First-principles data

| Crystal | System | Theory | Remark | Result |
|---|---|---|---|---|
| SiH2I2* dissociation into SiHI2* and H* on the Si-terminated (112) surface of tetragonal WSi2 with 6.4 preadsorbed Br atoms per nm² | surface cell area 1.24 nm² | harmonic transition-state theory on rev-vdW-DF2 | this method missed its lab check on clean surfaces' barriers; the layer has a lower arrangement that the search missed; the surface itself rearranges; the layer rearranges into a higher form than its reference, and a lower one may exist | log10 of the reactive sticking coefficient at 300 °C, neglecting site blocking by the layer -15.0 |
| the reaction Rh(MeCp)(chd)* → Rh(cyclo[CH2CHCHCHCHCH])(MeCp)* + H* on Rh(211) precovered with 7.9 O per nm² | 1.78 nm² cell, chd: 1,3-cyclohexadiene | harmonic transition-state theory on rev-vdW-DF2 | this method missed its lab check on clean surfaces' barriers; the surface itself rearranges; the layer rearranges into a higher form than its reference, and a lower one may exist; may be too fast, as any rise to the separated fragments isn't counted | log10 of the reactive sticking coefficient at 300 °C, neglecting site blocking by the layer -4.9 |
| reaction Ru(CH2CHCHCH2)(PhEt)* → Ru(PhEt)* + CH2CHCHCH2* on Ru(0001) precovered with 3.8 NH per nm² | 1.59 nm² cell, PhEt: ethylbenzene | harmonic transition-state theory on RPBE//rev-vdW-DF2 | the barrier may be far too high, as the path may not begin at the reactant's lowest pose; DFT didn't follow the whole path; may be too fast, as any rise to the separated fragments isn't counted | log10 of the reactive sticking coefficient at 300 °C, neglecting site blocking by the layer -18.4 |
| the reaction Si2H6* → 2 SiH3* on Si-terminated tetragonal MoSi2(112) precovered with 6.5 Br per nm² | 1.24 nm² cell | harmonic transition-state theory on rev-vdW-DF2 | this method missed its lab check on clean surfaces' barriers; the layer has a lower arrangement that the search missed; the surface itself rearranges; DFT didn't follow the whole path | log10 of the reactive sticking coefficient at 300 °C, neglecting site blocking by the layer -17.2 |
| reaction Ni(acac)2* → Ni(CH3C(O)CHC(CH2)O)(acac)* + H* on Ni/Si-terminated NiSi(111) precovered with 5.2 Cl per nm² | 1.54 nm² cell, acac: acetylacetonate | harmonic transition-state theory on RPBE//rev-vdW-DF2 | the layer rearranges into a higher form than its reference, and a lower one may exist; the search may have missed a lower arrangement of the layer; any barrier to entering the layer is left out; may be too fast, as any rise to the separated fragments isn't counted | log10 of the reactive sticking coefficient at 300 °C, neglecting site blocking by the layer -35.0 |
| reaction Si2Cl6* → 2 SiCl3* on Co/Si-terminated CoSi(100) precovered with 13.7 Si per nm² | surface cell area 1.17 nm² | harmonic transition-state theory on RPBE//rev-vdW-DF2 | the barrier may be too low, as DFT didn't follow the whole path; DFT didn't follow the whole path; may be too fast, as any rise to the separated fragments isn't counted | log10 of the fraction of gas-phase collisions with the surface that lead to reaction at 300 °C -14.7 |
| reaction Ir(cod)(Cp)* → Ir(cod)* + (Cp)* on Ir(211) precovered with 7.7 O per nm² | 1.82 nm² cell, cod: 1,5-cyclooctadiene | harmonic transition-state theory on RPBE//rev-vdW-DF2 | any barrier to entering the layer is left out; DFT didn't follow the whole path; may be too fast, as any rise to the separated fragments isn't counted | log10 of the reactive sticking coefficient at 300 °C, neglecting site blocking by the layer -15.2 |
| the reaction HCOOH* → HCO* + OH* on Mo(321) precovered with 1.8 acac per nm² | 1.67 nm² cell, acac: acetylacetonate | harmonic transition-state theory on optB88-vdW//rev-vdW-DF2 | the same calculation in rev-vdW-DF2 missed its lab check on clean surfaces' barriers; the layer has a lower arrangement that the search missed; any barrier to entering the layer is left out | log10 of the reactive sticking coefficient at 300 °C, neglecting site blocking by the layer 0.0 |
| reaction Si3H8* → SiH3SiHSiH3* + H* on Ru/Si-terminated CsCl-type RuSi(110) with 2.1 trimethylenemethane (tmm) per nm² preadsorbed | 0.97 nm² cell, tmm: trimethylenemethane | harmonic transition-state theory on optB88-vdW//rev-vdW-DF2 | the same calculation in rev-vdW-DF2 missed its lab check on clean surfaces' barriers; the barrier may be far too high, as the path may not begin at the reactant's lowest pose | log10 of the reactive sticking coefficient at 300 °C, neglecting site blocking by the layer 0.0 |
| the reaction Ni(CH2CHCH2)(Cp)* → Ni(CH2CCH2)(Cp)* + H* on Ni-terminated δ-Ni2Si(100) (axes b < a < c) precovered with 5.7 CH3 per nm² | 1.05 nm² cell | harmonic transition-state theory on RPBE//rev-vdW-DF2 | the layer rearranges into a higher form than its reference, and a lower one may exist; any barrier to entering the layer is left out; may be too fast, as any rise to the separated fragments isn't counted | log10 of the reactive sticking coefficient at 300 °C, neglecting site blocking by the layer -17.4 |
| Cl loss from Al(CH3)2Cl* to give Al(CH3)2* and Cl* on the Al-terminated (110) facet of Al3Ta already carrying 17.9 Ta adatoms per nm² | surface cell area 1.4 nm² | harmonic transition-state theory on optB88-vdW//rev-vdW-DF2 | the same calculation in rev-vdW-DF2 missed its lab check on clean surfaces' barriers; no saddle was found on the path; may be too fast, as any rise to the separated fragments isn't counted | log10 of the fraction of gas-phase collisions with the surface that lead to reaction at 300 °C 0.0 |
| reaction SiH3CH3* → SiH2CH3* + H* on Si-terminated CoSi2(111) precovered with 2.7 Me-amd per nm² | 1.49 nm² cell, Me-amd: N,N'-dimethylacetamidinate | harmonic transition-state theory on r2SCAN+rVV10//rev-vdW-DF2 | the same calculation in rev-vdW-DF2 missed its lab check on clean surfaces' barriers; the layer has a lower arrangement that the search missed; counts from the reactant's rearranged layer; the top may be too high, as its layer is in a higher form than the reactant's | log10 of the reactive sticking coefficient at 300 °C, neglecting site blocking by the layer -5.4 |
| reaction Ti(CH3)Cl3* → TiCl3* + CH3* on Al-terminated γ-TiAl(110) precovered with 8.8 Cl per nm² | surface cell area 1.37 nm² | harmonic transition-state theory on r2SCAN+rVV10//rev-vdW-DF2 | the same calculation in rev-vdW-DF2 missed its lab check on clean surfaces' barriers; the layer has a lower arrangement that the search missed; the surface itself rearranges; counts from the reactant's rearranged layer; the top may be too high, as its layer is in a higher form than the reactant's; the search may have missed a lower arrangement of the layer; may include a further rebuilding of the surface; the layer is metastable; no saddle, and the path may rise further; the slab's lower magnetic state isn't used; may be too fast, as any rise to the separated fragments isn't counted | log10 of the reactive sticking coefficient at 300 °C, neglecting site blocking by the layer -18.1 |
| the reaction SiHCl3* → SiHCl2* + Cl* on Si-terminated TaSi2(10-12) precovered with 7.9 Cl per nm² | 1.53 nm² cell | harmonic transition-state theory on RPBE//rev-vdW-DF2 | the layer has a lower arrangement that the search missed; the surface itself rearranges; counts from the reactant's rearranged layer; the top may be too high, as its layer is in a higher form than the reactant's; may include a further rebuilding of the surface; may be too fast, as any rise to the separated fragments isn't counted | log10 of the reactive sticking coefficient at 300 °C, neglecting site blocking by the layer -31.7 |
| Co(CO)3(NO)* dissociation to Co(CO)2(NO)* + CO* on Co-precovered CoAl(110) (Al/Co termination, 17.6 Co adatoms nm⁻²) | surface cell area 0.91 nm² | harmonic transition-state theory on optB88-vdW//rev-vdW-DF2 | the same calculation in rev-vdW-DF2 missed its lab check on clean surfaces' barriers; only an estimate, as no saddle converged; may be too fast, as any rise to the separated fragments isn't counted; further bonds break past the saddle | log10 of the fraction of gas-phase collisions with the surface that lead to reaction at 300 °C 0.0 |
| reaction Ni(CH2CHCH2)(Cp)* → Ni(CH2CHCH2)* + (Cp)* on Al/Ni-terminated NiAl(110) precovered with 10.7 H per nm² | surface cell area 0.94 nm² | harmonic transition-state theory on RPBE//rev-vdW-DF2 | a lower path may have been missed; DFT didn't follow the whole path; may be too fast, as any rise to the separated fragments isn't counted | log10 of the reactive sticking coefficient at 300 °C, neglecting site blocking by the layer -16.4 |
| reaction Al(CH3)2Cl* → Al(CH3)2* + Cl* on Al-terminated θ-CuAl2(001) precovered with 3.8 (Cp) per nm² | surface cell area 1.83 nm² | harmonic transition-state theory on optB88-vdW//rev-vdW-DF2 | the same calculation in rev-vdW-DF2 missed its lab check on clean surfaces' barriers; the barrier may be far too high, as the path may not begin at the reactant's lowest pose; the surface itself rearranges; the layer rearranges into a higher form than its reference, and a lower one may exist; the search may have missed a lower arrangement of the layer; any barrier to entering the layer is left out; only an estimate, as no saddle converged; may be too fast, as any rise to the separated fragments isn't counted | log10 of the reactive sticking coefficient at 300 °C, neglecting site blocking by the layer -7.1 |
| dissociation of adsorbed HCN into adsorbed CH and adsorbed N on the Si-terminated (10-12) surface of NbSi2 precovered with 2.0 N per nm² | surface cell area 1.53 nm² | harmonic transition-state theory on rev-vdW-DF2 | this method missed its lab check on clean surfaces' barriers; the surface itself rearranges; the search may have missed a lower arrangement of the layer; any barrier to entering the layer is left out | log10 of the reactive sticking coefficient at 300 °C, neglecting site blocking by the layer 0.0 |
| SiH2Br2* → SiHBr2* + H* on the Sc/Si-terminated ScSi(010) surface (lattice constants c < a < b) | - | harmonic transition-state theory on r2SCAN+rVV10//rev-vdW-DF2 | the same calculation in rev-vdW-DF2 missed its lab check on barriers; it probably has a faster way to split; further bonds break past the saddle | log10 of the fraction of gas-phase collisions with the surface that lead to reaction at 300 °C 0.0 |
| Ru(CO)5* → Ru(CO)4* + CO* on RuAl(100) with Al termination and a CO precoverage of 6.2 per nm² | surface cell area 1.61 nm² | harmonic transition-state theory on rev-vdW-DF2 | this method missed its lab check on clean surfaces' barriers; any barrier to entering the layer is left out; may be too fast, as any rise to the separated fragments isn't counted | log10 of the reactive sticking coefficient at 300 °C, neglecting site blocking by the layer 0.0 |